Calculated properties

Compound & Symmetry & Case & Theory & Remark & Calculated energy gap [eV] & experiment \\
\hline
Rb2SnSeTe & P21/m & - & DFT (PBEsol) & - & 0.81 & - \\
Hf1 Se2 Sn1 Te2 & Pm & -3% biaxial (001) strain at constant perpendicular cell length & SCAN & - & 0.00 & - \\
thortveitite-type Sc2Ge2O7 & - & external pressure of 3 GPa & r²SCAN50 & - & 9.94 & - \\
C6H4ClNO2 & P1 & at 2 GPa & GLLB-SC & - & 4.36 & - \\
Ge1 Na4 Si3 & Pmm2 & under biaxial strain of +1% in the (010) plane & hybrid DFT (HSE06) & - & 0.00 & - \\
Cd1 Mg4 Pt3 & P4/mmm & - & DFT (PBEsol) & - & 0.00 & - \\
Bi3 O2 S4 Sb1 & Cm & external pressure of 3 GPa & hybrid DFT (HSE06) & - & 1.76 & - \\
O4 Si1 Ti1 & F-43m & - & GW (G0W0 from HSE06) & - & 7.87 & - \\
Ni1 Pd2 Sb4 & R-3m & - & DFT (r2SCAN) & - & 0.00 & - \\
Be1 Hg1 Mg1 S3 & P3m1 & - & GW (G0W0 from PBE) & - & 2.14 & - \\
Pb3 Si2 Sn5 & Imm2 & -4.5% biaxial (010) strain at constant perpendicular cell length & MVS & - & 0.00 & - \\
Ag1 Ga1 Zr1 & P6_3/mmc & - & OFR2 & - & 0.00 & - \\
Al4 As1 Ga3 P6 & R3m & - & DFT (r2SCAN) & - & 1.44 & - \\
TiMo8 & I4/mmm & - & hybrid DFT (HSE06) & - & 0.00 & - \\
Co1 Mn7 & R-3m & - & HISS & - & 0.00 & - \\
C4H8N10O8 & P-1 & - & r²SCAN+D3(BJ) & - & 2.84 & - \\
Cu1 N3 & I4_1/amd & external pressure of 2 GPa & hybrid DFT (HSE06) & - & 1.91 & Cu1 N3 (I41/a) at ambient pressure: band gap 4.17 eV \\
In2AlAs3 & I4/mmm & on the lattice of In2GaAs3 & DFT (r2SCAN) & - & 0.00 & - \\
perfluoronaphthalene (C10F8) & - & - & DSH & - & 5.96 & - \\
Ga1 Ni5 P1 & P4/mmm & constrained to the Pd5GaP lattice & optB88-vdW & - & 0.00 & - \\
O3 Se1 & P-42_1c & external pressure of 2 GPa & GW (G0W0 from r²SCAN) & - & 5.28 & - \\
Li1 Se2 V1 & R3m & under biaxial strain of +0.75% in the (0001) plane & hybrid DFT (HSE06) & - & 0.75 & - \\
Hf3 Sn2 Ta1 & P-3m1 & constrained to the Ti3TaSn2 lattice & MGGAC & - & 0.00 & - \\
TiFe4In & F-43m & +0.8% biaxial strain in the (111) plane & OFR2 & doubtful & 0.00 & - \\
C8H6N2S6 & P2_1/c & external pressure of 1 GPa & HSE12s & - & 1.02 & - \\
Ba1 Li1 Sc1 Te3 & P2_1/m & - & LAK & - & 1.02 & - \\
NaLi2Rh3S6 & R-3 & +1.6% uniaxial strain along [0001] & mTASK & - & 1.62 & - \\
PbCd2ZnSe4 & Cm & - & B1WC & - & 1.17 & - \\
Ni3Cu6Sn2Bi & P3m1 & - & hybrid DFT (HSE06) & - & 0.00 & - \\
Al4 Ge1 O4 & Cmc2_1 & - & hybrid DFT (HSE06) & - & 3.54 & - \\
Co2 Mg1 O4 & Fd-3m & - & MGGAC & - & 2.56 & - \\
Cd4 Hg1 Se1 Te4 & Cm & external pressure of 4.5 GPa & hybrid DFT (HSE06) & - & 1.28 & - \\